DFT results

Within r2SCAN, cubic Lu₂Ge₂O₇ is found to have an ε_∞ of 4.11, a min ω_opt(Γ) of 50 cm⁻¹ and a highest zone-centre phonon wavenumber with the longitudinal-optical (LO) correction of 774 cm⁻¹.
Cu₂SbAsTe₂ in Pmn2₁ was studied in r2SCAN, where its D_calc equals 6.04 g/cm^3, its formation energy with respect to competing phases equals -3 meV atom⁻¹, its cohesive energy of the solid equals 3.03 eV/atom and its total DOS at the Fermi energy equals 0.12 per eV per atom.
Sc₂Mn₃Ge (scandium manganese germanide) in Ama2 was studied in r2SCAN, where its average energy of a set of vacancies equals 1.91 eV.
Li replacing Zn (Li(Zn)) in ordered Cd₀.₂₅Zn₀.₇₅O in Pmn2₁ was studied in the study of a defect (r2SCAN+rVV10, against HSE06's band edges, with one trapped carrier's self-interaction removed), where its formation energy of the dopant with the Fermi level at midgap equals 1.03 eV.
The (11-20) face of PtReN₂ (platinum rhenium nitride) in P6₃/mmc was studied in PBEsol, where its surface energy per unit area equals 2.80 J m-2.
TiTaIr₂ intermetallic in P4/mmm was studied in r2SCAN, where its formation energy per atom equals -0.76 eV/atom.
Within HSE06, Ba2Ti2Si3O12 in P213 is found to have a calculated band gap of 4.82 eV.
Y₇HfN₈ (yttrium hafnium nitride) in Fm-3m was studied in r2SCAN, where its elastic shear modulus equals 138 GPa and its Young's modulus E equals 332 GPa.
Within r2SCAN, the (210) face of Ca₃SnTe₄ (calcium tin telluride) in Pm-3m is found to have a surface energy per unit area of 0.47 J m-2.
Li₂TeO₄ in Pbcn was studied in r2SCAN+rVV10, where its effective mass of electrons equals 0.63 m₀.
The (101) face of Ni₃Al₂Si₃ (nickel aluminum silicide) in P4/nmm (spin polarization neglected) was studied in r2SCAN, where its work function equals 4.83 eV.
Li₁₆Ca₆Pd₇ intermetallic in Fm-3m was studied in r2SCAN, where its D_calc equals 3.33 g/cm^3, its formation energy with respect to competing phases equals 30 meV atom⁻¹, its cohesive energy of the solid equals 2.61 eV/atom and its total DOS at the Fermi energy equals 0.28 per eV per atom.
Within r2SCAN, ScF₂ (scandium fluoride) in P2₁/c is found to have an average volume per atom of 13.7 Å3/atom.
Within r2SCAN, the (10-2) face of Cu₂Mo₄O₁₃ (copper molybdenum oxide) in P2/c (remark: may be polar) is found to have a surface energy per unit area of 0.31 J m-2.
An O vacancy (V(O)) in Hf₇SnO₁₆ (hafnium tin oxide) in P1 was studied in the study of a defect in DD-RSH-CAM (with r2SCAN's lattice and size correction), where its DD-RSH-CAM donor transition level below the conduction band minimum equals 2.79 eV and its deepest defect level from the nearest band edge (DD-RSH-CAM) equals 2.79 eV.
CoMn3MoN5 in P63mc was studied in r2SCAN, where its bulk modulus B_0 equals 248 GPa.